{"formula": "TaCo7", "sg": "Fm-3m", "xc": "DFT-LDA", "remark": "doubtful: it includes the strain energy of another functional's geometry", "ΔH_f [eV per atom]": -0.01}